crystal  space group  case  functional  result
ErPd3S4  Pm-3n  -  r²SCAN  cell volume per atom 18.4 Å3/atom
WO3  Pnma  -  derived from HSE06, and from the study of self-trapping (r²SCAN, with the carrier's self-interaction removed), with any spin-orbit correction  theoretical bandgap with any SOC correction, minus the depth of the hole polaron level 1.59 eV
Ag8Mg3PdGa4F28  P1  -  r²SCAN  heat of formation -2.38 eV/atom
I-copper tungsten sulfide  I-42m  -  r²SCAN+rVV10  bulk modulus K 32 GPa
La8YCu7O24  Pm-3m  -  r²SCAN+U  cell volume per atom 11.9 Å3/atom
MgFeTi(PO4)3(01-12) surface  R3c  -  r²SCAN+U  surface energy 0.82 J/m²
Y2NiSi(100) surface  P21/m  spin-paired calculation  r²SCAN  surface energy 0.88 J/m²
Tl2F3  C2/m  -  r²SCAN  energy of the self-trapped hole level above the valence band maximum 1.92 eV; self-trapped hole (STH) binding energy 0.812 eV